Computed values

Sr$_{2}$LaAl$_{3}$Sn$_{2}$O$_{12}$ in I4$_{1}$/acd, No. 142, neutral oxygen vacancy, oxygen-rich environment by r²SCAN+rVV10 => defect formation energy 5.77 eV
TmYBi2 in R-3m by r²SCAN => density 9.08 g/cm³, energy above competing phases 1 meV/atom, states at Fermi level 0.11 per eV per atom
Gd3YO6 in R-3, (12-32) surface by r²SCAN => surface energy 1.34 J/m2
Cs$_{8}$Zr$_{4}$Ti$_{10}$TaSiAsO$_{35}$ in P1, No. 1 by HSE => computed band gap 2.78 eV
Na$_{4}$Al$_{3}$Ge$_{3}$HO$_{12}$ in P$\bar{4}$3n, No. 218 by r²SCAN => volume 15.2 Å³/atom
Ti3Te2 in I4/mmm by r²SCAN+rVV10 => volume 22.1 Å³/atom
FeAlVO$_{4}$ in Imma, No. 74 by r²SCAN+rVV10 => net moment 0.29 μB/atom
Li$_{2}$ZnGeSe$_{2}$S$_{2}$ in Pc, No. 7 by r²SCAN+rVV10 => shear modulus 20 GPa, Young's modulus 51 GPa
Ir$_{3}$Se$_{6}$Br$_{2}$ in R$\bar{3}$, No. 148 by r²SCAN => shear modulus 53 GPa, Young's modulus 133 GPa
Ta$_{2}$FeOsAl$_{2}$ in Cmcm, No. 63 by r²SCAN => volume 14.8 Å³/atom
Zr$_{9}$Be$_{8}$PbSi$_{8}$Bi in P2/m, No. 10 by r²SCAN => elongation of the equilibrium shape 1.06, flatness of the equilibrium shape 7, share of the equilibrium shape on its main form of face 80 %, mean surface energy of the equilibrium shape 0.63 J/m², formation energy of a 5 nm particle -0.559 eV per atom, sphericity of the equilibrium shape 0.51
Y$_{2}$Th$_{4}$SnSe$_{12}$ in C2/m, No. 12 by r²SCAN+rVV10 => bulk modulus 30 GPa
CoRhO$_{3}$ in R3c, No. 161 by r²SCAN+U => bulk modulus 201 GPa
TbMo$_{2}$SbO$_{9}$ in C2/c, No. 15 by r²SCAN => depth of the self-trapped electron's level 1.76 eV, electron self-trapping energy 0.72 eV
SrZrRu3Sn2 in P4/nmm by r²SCAN+rVV10 => bulk modulus 98 GPa
Ca3CrN3 in P63/m, interstitial He by r²SCAN (remark: in a cell of 14 atoms) => binding energy of one added He atom -0.65 eV, volume that one added He atom takes up -0.5 Å³